Calculated properties

| formula | space group | system | functional | remark | result |
|---|---|---|---|---|---|
| O2SScY | P4mm | - | PBEsol | - | directionally averaged hole effective mass (harmonic mean) 0.875 m₀; VRH shear modulus G 36.02 GPa; Young's modulus E in the Hill approximation 97.08 GPa; C11 199.6 GPa; C12 64.75 GPa |
| RuPt | P4/nmm | - | r2SCAN | - | lowest optical phonon frequency at Γ (imaginary shown as negative) 89.91 cm⁻¹; phonon-limited basal-plane resistivity at 300 K 7.797 micro-ohm cm; ρph(300 K) along c 14.76 micro-ohm cm; λep 0.471; electronic mean free path ℓ at 300 K 7.537 nm |
| AsAtCd2 | I-42d | - | rev-vdW-DF2 | doubtful: the gap is so narrow that the bands may be crossed or inverted | calculated bandgap 0.13 eV |
| CaCu2SiS4 | I-42m | +1.6% uniaxial strain along [100] | HSE06 | - | lowest optical phonon frequency at Γ (imaginary shown as negative) 70.38 cm⁻¹ |
| chalcopyrite copper aluminium ditelluride | - | - | SOGGA | - | volume 26.6 Å3/atom |
| Cu2ZnSnS4 | I-4 | -1.5% uniaxial strain along [001] | HSE06 | - | calculated minimum direct band gap 1.290 eV |
| AuCu2Hf3 | P4/mmm | - | PBEsol | - | C33 160.3 GPa; C44 47.37 GPa; isotropically averaged Drude plasma energy 3.353 eV; unscreened plasma energy in the basal plane 3.613 eV; Drude ħω_p (c-axis component) 2.761 eV; directionally averaged resistivity–mean free path product 13.24 10⁻¹⁶ Ω m² |
| ordered In0.5Ga0.5P0.5As0.5 | P3m1 | - | PBEsol | - | ΔEf -0.25 eV per atom |
| AlCuNi2 | Pmmm | - | LAK | - | volume 11.8 Å3/atom |
| IrPt3 | I4/mmm | - | PBEsol | - | volume 14.8 Å3/atom |
| LaAg2Ga2 | I4/mmm | - | rev-vdW-DF2 | - | lowest optical phonon frequency at Γ (imaginary shown as negative) 58.24 cm⁻¹ |
| ordered SnS0.2Se0.2Te0.6 | Cm | - | optB88-vdW | doubtful: it includes the strain energy of another functional's geometry | ΔEf -0.37 eV per atom |
| ordered In0.5Al0.5As0.25Sb0.75 | Pmm2 | - | GW (G0W0 from PBEsol) | - | calculated minimum direct band gap 0.822 eV |
| TaMn3S8 | R-3m | - | r2SCAN+rVV10 | - | density of states within about 0.4 eV of the Fermi energy 0.372 states/eV per atom; electron spin polarization in an energy window around EF 49.32 %; highest Γ-point phonon frequency of the simulation cell 381.4 cm⁻¹; largest single-site spin moment (m_max) 3.322 μ_B |
| La2C2N4ClF | Pm | - | r2SCAN | - | unit cell dimension a 5.408 Å; unit-cell parameter b 3.897 Å; lattice constant c 7.306 Å; calculated density 4.468 g/cm^3; average distance from each atom to its closest neighbor 1.786 Å; cell angle beta (conventional cell) 95.47 ° |
| PbS2Se3Sn4 | Imm2 | - | HSE06 | - | ΔEf -0.42 eV per atom |
| Hf3PtRu2 | P4/mmm | in the unit cell of Hf3Ru2Ni | PET-OMat-S (machine-learned potential) | - | lowest optical phonon frequency at Γ (imaginary shown as negative) 64.81 cm⁻¹ |
| CrFeNb6V4 | C2/m | - | r2SCAN | - | aggregate compressional wave velocity VP 5.412 km/s; aggregate shear-wave velocity VS 1.966 km/s; θD^el 268.4 K |
| ordered Mg0.25Hg0.5Zn0.25S | I-42m | - | HSE06 | - | lowest optical phonon frequency at Γ (imaginary shown as negative) 37.04 cm⁻¹ |
| RuTa5 | C2/m | -3% uniaxial strain parallel to [010] | PET-OMat-S (machine-learned potential) | without LO-TO splitting | highest optical phonon frequency at Γ 191 cm⁻¹ |
| ordered Cd0.2Zn0.8S | R3m | - | PBEsol | - | volume 20.2 Å3/atom |
| ordered In0.75Ga0.25P0.75As0.25 | Pmm2 | - | LDA | doubtful: it includes the strain energy of another functional's geometry | ΔEf -0.23 eV per atom |
| RbAgC2 | P4/mmm | - | DD-r2SCANH | - | calculated minimum direct band gap 5.057 eV |
| ordered Mg0.4Cd0.2Zn0.4Se | R3m | - | PET-OMat-S (machine-learned potential) | - | volume 26.2 Å3/atom |